With ωB97M-V//ωB97X-D3(BJ), we obtain for the gas-phase ion-pair formation e⁻ + SiOCl(OH) → SiCl(OH)⁺ + O⁻ + e⁻ (remark: not checked against measurements) a thermochemical threshold energy at 0 K of 13.39 eV.
With ωB97X-D3(BJ), we obtain for the gas-phase reaction Ru(C2H5)Cp(CO)2 + HOSiH2OSiH2OH → Ru(OSiH2OSiH2OH)Cp(CO)2 + C2H6 (second reactant: a molecular model of a pair of neighbouring silanols; surface modeled: silica) a Ru-O distance (new bond in the first product) of 2.07 Å, a Ru-O Mayer bond order (new bond in the first product) of 0.59, a Hirshfeld charge on the Ru in the first product of 0.40 e, a H-C distance (new bond in the second product) of 1.10 Å and a H-C Mayer bond order (new bond in the second product) of 0.98.
With rev-vdW-DF2 on r2SCAN+rVV10 geometries, we obtain for one Xe atom in hydrogenated amorphous carbon (a-C:H) with 36% H (modelled as C96H54) (at one cell's lowest site, centred 2.94 Å from the nearest atom of the undisturbed glass, closest contact Xe to H 2.96 Å) (remark: not checked against measurements; the glass is a bond-switching model) a solution energy (from the free gas, negative if bound) of -0.43 eV.
With r2SCAN+rVV10, we obtain for wurtzite Al0.75Sc0.25N with O on 6.25% of the anion sites and compensating vacancies on 2.08% of the cation sites ((0001) film at -2% biaxial strain, one quasi-random Al35Sc12N45O3 cell) a mean Born effective charge of O (perpendicular to c) of -2.03 e and a mean Born effective charge of O (along c) of -2.80 e.
Calculations on a regular Si-O bond near the interface of amorphous SiO2 on amorphous InGaZnO4 (model 2) (0.8 Å into the amorphous SiO2 from interface 2, total charge 0, reaction: Si-O + H2 → Si-H + H-O) with HISS (remark: one path at one site in one model; an end point may not be fully relaxed; more than one step, with one saddle converged; not checked against measurements) yield a reverse barrier of 0.30 eV.
With r2SCAN+rVV10, we obtain for an adsorbed Co monomer on the p(2×2) buckled-dimer phase of clean Si(100) a distance to the nearest Si atom (at the easiest hop's saddle) of 2.20 Å, a height above the clean surface's outermost atom (at the easiest hop's saddle) of 1.35 Å, a Bader charge (at the easiest hop's saddle) of 0.05 e and a magnitude of its Hirshfeld spin moment (at the easiest hop's saddle) of 2.22 μB.
With HISS + transition-state theory with a kT/h prefactor, we obtain for host Zn-O bond close to the interface of an amorphous HfO$_{2}$ film on amorphous In$_{3}$GaZn$_{2}$O$_{8}$ (0.9 Å into the amorphous HfO2 from interface 1, total charge 0, reaction: Zn-O + H2 → Zn-H + H-O) (remark: one path at one site in one model; the bonds that change differ from those named; not checked against measurements) a log10 of the zero-point-corrected forward rate per second (at 125 °C) of -1.6, a log10 of the zero-point-corrected forward rate per second (at 400 °C) of 4.6, a log10 of the zero-point-corrected reverse rate per second (at 125 °C) of -0.2 and a log10 of the zero-point-corrected reverse rate per second (at 400 °C) of 5.4.
With PBEsol at r2SCAN's lattice, we obtain for O$_\text{i}$–C$_\text{i}$ in 4H-SiC (4H polytype, charge +2, Cs symmetry) (remark: further local modes may be missing) a mean distance from C to 2 C neighbours (for the defect's C) of 1.410 Å and a bond length O-C (at the defect) of 1.450 Å.
With PBEsol + a Boltzmann size-effect model, we obtain for L11 PtCu (averaged over orientations, single crystal with fully diffuse surfaces) (remark: not checked against measurements; its bulk resistivity comes from a calculation that missed its lab check) a square-wire resistivity at 295 K (5 nm wide) of 22.6 μΩ cm, a square-wire resistivity at 295 K (10 nm wide) of 13.0 μΩ cm, a square-wire resistivity at 295 K (20 nm wide) of 8.09 μΩ cm and a square-wire resistivity at 295 K (50 nm wide) of 5.15 μΩ cm.
With rev-vdW-DF2, we obtain for thiophene adsorbed on bare Mo(110) (coverage 0.89 per nm², intact) (remark: at best metastable, as a reacted form is lower in r2SCAN+rVV10) a shortest bond from adsorbate C to surface Mo of 2.16 Å.
Calculations on Mo2N (I41/amd) (r2SCAN structure) with LAK (remark: the lattice has imaginary phonons at 295 K in one or more functionals) yield a mean Fermi velocity of 4.67 ×10⁵ m/s.
Calculations on a C atom (bonded to 2 O and C) of intact adsorbed EtCOOH on amorphous Al$_{2}$O$_{3}$ with 7.2 OH groups/nm² (coverage 0.90 per nm²) with PBEsol ΔSCF on r2SCAN+rVV10 geometries (remark: not checked against measurements; one small patch, and a learned potential made the glass; the surface is metastable, as it has a lower form; less sure, as electrons probably drifted into a level that the hole pulls down) yield a core-level C 1s binding-energy shift (relative to C bonded to 2 O and C in gaseous EtCOOH) of -0.15 eV.
With r2SCAN-D4//ωB97X-D3(BJ), we obtain for the gas-phase dissociative electron attachment e⁻ + ScCl3(OMe2) → ScCl3⁻ + Me2O (remark: not checked against measurements) a thermochemical threshold energy at 0 K of -0.37 eV.
With ωB97M-V//ωB97X-D3(BJ), we obtain for the SnBr⁻ + H dissociation channel of isolated SnHBr⁻ (remark: not checked against measurements) a dissociation energy at 0 K of 2.60 eV.
With harmonic transition-state theory on RPBE//rev-vdW-DF2, we obtain for the reaction Al(CH3CH(CH2)CH3)(CH3)* → Al(CH3CH(CH2)CH3)* + CH3* on Al-terminated Al3Ti(110) (remark: no saddle, as the path falls straight to the products) a log10 of the forward rate constant in s⁻¹ (200 °C) of 10.3, a log10 of the forward rate constant in s⁻¹ (300 °C) of 10.6, a log10 of the forward rate constant in s⁻¹ (400 °C) of 10.8 and a log10 of the backward rate constant in s⁻¹ (300 °C, per site at unit coverages) of 9.5.
With rev-vdW-DF2//PBE0-D3(BJ), we obtain for the gas-phase reaction BH2OCH(CH2N(CH3)2)(CH3) → BH2OCH(CH2NCH3)(CH3) + CH3 (remark: not checked against measurements) a reaction enthalpy at 298 K of 263.8 kJ/mol.
With HSE06 (relaxed in HSE06), we obtain for interstitial hydrogen in amorphous Ga$_{2}$O$_{3}$ (180-atom sample no. 6, Fermi level at the conduction band minimum, against ½H2) (remark: a learned potential made the glass; not checked against measurements; includes a lasting rearrangement of the glass) a formation energy at the most stable site (charge -1, as a hydroxyl beside two trapped electrons) of -0.15 eV.
With rev-vdW-DF2, we obtain for an AbA CaC BcB CbC stacked MoSe$_{2}$ multilayer (layer number N = 4) (sites lettered from the bottom, anions in capitals) (remark: not checked against measurements) a mean electrostatic potential at layer 2's atoms minus layer 1's (from the bottom) of 63.6 mV, a mean electrostatic potential at layer 3's atoms minus layer 2's (from the bottom) of 53.3 mV and a mean electrostatic potential at layer 4's atoms minus layer 3's (from the bottom) of -9.2 mV.
With LAK on r2SCAN geometries, we obtain for an O atom (bonded to 4 In; 3.58 Å from the defect) at interstitial H (charge -1; as a hydroxyl; nearest metals Ga at 2.3 Å, In at 2.4 Å, Ga at 2.4 Å, Ga at 2.6 Å and In at 3.0 Å) in non-crystalline InGaZnO$_{4}$ (remark: such values missed their lab check; a learned potential made the glass; metals trap two of the electrons, and in HSE06 such forms are almost never as stable as charge +1; includes a lasting rearrangement of the glass) a quadrupole coupling C_Q of ¹⁷O of -1.89 MHz.
With LAK on r2SCAN geometries, we obtain for an O atom (neighbours Zn at 1.90 Å (which has 4 O), Zn at 2.03 Å (4 O), Zn at 2.05 Å (4 O), In at 2.23 Å (6 O); 2.38 Å from the defect) at interstitial H (charge 0; as H on metal; nearest metals Zn at 1.9 Å, Zn at 2.8 Å, Zn at 3.0 Å, In at 3.0 Å and In at 3.1 Å) in amorphous ternary oxide containing indium and zinc in a mole ratio of 5 to 1 (remark: a learned potential made the glass; this form is never the stable one in HSE06) a net s spin on the atom (in its PAW sphere) of 0.005 electrons and a net p spin on the atom (in its PAW sphere) of 0.084 electrons.
Calculations on Ce-doped polar orthorhombic Hf$_{0.5}$Zr$_{0.5}$O$_{2}$ (Pca2₁) with Ce on 6.25% of cation sites (clamped to the polar phase's (111) plane at +2% biaxial strain, in its own lowest orientation, one quasi-random Hf15Zr15Ce2O64 cell) with r2SCAN+rVV10 yield a mean Bader charge of Ce of 2.42 e, a mean Bader charge of Hf of 2.73 e, a mean Bader charge of Zr of 2.69 e and a mean Bader charge of O of -1.35 e.
With r2SCAN+rVV10, we obtain for Ge-doped polar orthorhombic ZrO$_{2}$ (Pca2₁) with Ge on 6.25% of cation sites ((001) film at +1% biaxial strain, one quasi-random Zr30Ge2O64 cell) a mean Born effective charge of Ge of 4.45 e, a mean Born effective charge of Zr of 5.36 e and a mean Born effective charge of O of -2.65 e.
With DD-RSH-CAM, we obtain for Ir$_\text{B}$ in h-BN (P6$_{3}$/mmc) a highest stable charge of 2 e and a lowest stable charge of -3 e.
With rev-vdW-DF2, we obtain for CH$_{3}$OH adsorbed on C54-TiSi$_{2}$(111) with Si termination a zero-point energy change on adsorption of 0.05 eV, a net Bader charge on the adsorbate of -0.03 e, a work function change on adsorption (one adsorbate per 1.36 nm²) of -0.54 eV and a highest harmonic wavenumber of the adsorbate of 3586 cm-1.
With HSE06, we obtain for an N vacancy with added O near the interface of Si3N4 on Si(001) (0.1 Å into the Si from interface 1) (remark: one site in one model; this method missed its lab check) a transition level above valence band of Si (+1/0) of 0.56 eV.
Calculations on Ge at the coincidence interface of Mo(001) with TiN(001) (substituting for Mo 1.8 Å from the interface plane, one solute atom per 0.79 nm², matched at 8:9 surface cells, rotated by 45°, TiN strained by -0.7% and -0.7%) with r²SCAN (remark: not checked against measurements; an idealized interface, with no sites tried inside the TiN) yield a segregation energy from a substitutional site in bulk Mo (negative if bound) of -1.87 eV.
Calculations on the reaction CoCp2 → C10H9Co* + H* (by C-H scission; CoCp2 = bis(cyclopentadienyl)cobalt) at a full inhibitor layer of aniline (bound by aniline → C6H6N* + ½ H2; 5.4 per nm²) on clean Cu(111) (1.48 nm² cell, gas at 10 Pa) with transition-state theory on r2SCAN+rVV10 (remark: not checked against measurements; a structure isn't fully relaxed; a surface atom is drawn up, over an unknown barrier; from a constrained structure, not a true saddle; with estimated vibrations) yield a log10 of the prefactor of the reaction from the adsorbed state in s⁻¹ (250 °C) of 11.2 and a log10 of the rate constant of the reaction from the adsorbed state in s⁻¹ (250 °C) of -16.9.
Calculations on the gas-phase reaction MgCp(OSiMe3) → MgCp + OSiMe3 with a collision-limit estimate on PBE0-D3(BJ) (remark: not checked against measurements) yield a log10 of an upper bound on the high-pressure rate constant in s⁻¹ (200 °C) of -31.3, a log10 of an upper bound on the high-pressure rate constant in s⁻¹ (300 °C) of -22.4 and a log10 of an upper bound on the high-pressure rate constant in s⁻¹ (400 °C) of -16.2.
With HSE06 on r2SCAN geometries, we obtain for GaAs (F-43m) with Sn on 6.25% of the Ga sites (1.4×10²¹ cm⁻³) (periodic array of neutral dopants, at the undoped r2SCAN lattice, no spin-orbit coupling) (remark: not checked against measurements) a dopant scattering potential for electrons (rms matrix element times cell volume, between states 1.11 Å⁻¹ apart and 0.41 eV from the band edge) of 54 eV Å³.
With r2SCAN-D4//ωB97X-D3(BJ), we obtain for the gas-phase dissociative ionization e⁻ + TiCp(NH2)3 → TiCp(NH2)2 + NH2⁺ + 2 e⁻ (remark: not checked against measurements) a thermochemical threshold energy at 0 K of 14.32 eV.
Calculations on gaseous Co(CH3)(CO)2 with ωB97M-V//ωB97X-D3(BJ) (remark: the singlet is spin-contaminated, so the true gap may be twice this) yield an energy of the singlet relative to the triplet of 46.1 kJ/mol.
Calculations on an extra Sb atom in organosilicate glass (SiCOH) with two methyl groups to three Si (charge 0, mean over cells' lowest sites) with r2SCAN+rVV10 on r2SCAN geometries (remark: not checked against measurements; the glass is a bond-switching model) yield a solution energy (against bulk Sb) of 2.03 eV and a solution energy (against a free Sb atom) of -0.76 eV.